{"compound": "Si₀.₅Ge₀.₅(100)-(2×1), with one H on each dimer atom", "system": "etch step (*Si)2(*SiH)GeH + H2O2(g) → (*Si)2GeH(OH) + *SiH(OH) (H2O2 breaking the Ge-Si dimer bond), four-coordinate germanium site, initial bond distances 1.54 Å to hydrogen and 2.40, 2.41 and 2.44 Å to silicon, 1.22 nm² cell", "method": "r²SCAN+rVV10", "remark": "one random arrangement of the alloy", "reaction ZPE change, ΔZPE_rxn (product minus separated reactants) [eV]": 0.06}
{"compound": "Si₃N₄ (amorphous, surface NH₂: 4.3 nm⁻², surface NH: 4.3 nm⁻²)", "system": "etch step (*N)2SiF2 + H2O(g) → (*N)SiF2(OH) + *NH (H2O breaking the Si-N back bond; once the site has reacted with 1 HF), Si site with initial bond lengths Si-F 1.59, 1.60 Å and Si-N 1.72, 1.73 Å, breaking the 1.72 Å bond, 1.16 nm² cell", "method": "r²SCAN+rVV10", "remark": "its edge-sharing tetrahedra may be unusually reactive; one patch of a glass that a learned potential made; one site of one small amorphous model; the surface is metastable, as it has a lower form", "ΔE_ZPE for forming the product from the separated reactants [eV]": 0.12}
{"compound": "amorphous SiO₂ with a surface OH concentration of 4.1 × 10¹⁴ cm⁻²", "system": "etch step (*O)3Si(OH) + HCl(g) + H2O(g) → (*O)3SiCl + H2O(g) + H2O(g) (HCl replacing OH, with H2O as the proton's relay), one Si at the site coordinated before the step to O at 1.59, 1.61, 1.64 and 1.65 Å, 1.45 nm² simulation cell", "method": "r²SCAN+rVV10", "remark": "one patch of a glass that a learned potential made; one site of one small amorphous model; the surface is metastable, as it has a lower form", "ΔZPE of reaction (separated reactants → separated products) [eV]": 0.03}
{"compound": "otherwise clean silicon (001) surface with 2×1 periodicity and a single carbon atom immediately below the reaction site", "system": "reaction PH2* → PH* + H* (decomposition of an adsorbed fragment; the group's H moves to a surface Si atom that is three or more bonds from its site, and its P atom bonds to a surface Si atom that is two bonds from its site) at the two atoms of one dimer (Si-PH2 and Si-H), surface supercell of 2.36 nm²", "method": "r²SCAN+rVV10", "remark": "the initial surface has a lower form", "ZPE correction to the reaction energy [eV]": 0.02}
{"compound": "adsorbate-free Cu₂O(111)", "system": "ligand transfer O* + SF4 → O-SF3* + F*, which hands F to a top Cu atom (originally bonded to 1 O), cell area 1.24 nm²", "method": "r²SCAN+rVV10", "remark": "its electronic state is in doubt; other bonds change too", "reaction ZPE change, ΔZPE_rxn (product minus separated reactants) [eV]": -0.03}
{"compound": "Si(001)-(2×1)-H surface with the in-plane lattice strained −3.0% from its unstrained value", "system": "reaction H(g) + H* → H2(g) (abstraction by a radical) at a surface Si atom, surface supercell of 2.22 nm²", "method": "r²SCAN+rVV10", "ΔZPE of reaction (separated reactants → separated products) [eV]": 0.06}
{"compound": "hydroxylated m-ZrO₂(001) (7.5 bridging OH nm⁻²)", "system": "reaction O-H* + O-HfCl3* → (O)2HfCl2* + HCl (later ligand exchange; following O-H* + HfCl4 → O-HfCl3* + HCl; the grafted Hf is bonded to two O and one OH of the surface), surface supercell of 1.07 nm²", "method": "r²SCAN+rVV10", "change in zero-point energy on reaction to the separated products [eV]": -0.13}
{"compound": "amorphous HfO2", "system": "reaction Hf-O + HF → Hf-F + H-O of one molecule with one Hf-O bond, at one 2.01 Å bond picked as typical, with the attacked Hf bonded to 5 O, and the leaving O to 3 Hf at angles of 104° and 137° to the bond", "method": "r²SCAN+rVV10", "remark": "a learned potential made the glass; other bonds change too; the molecule splits at another bond first; the attacked bond doesn't fully break", "zero-point vibrational energy correction to the reaction energy (isolated molecule and bare glass as reactants) [eV]": 0.12}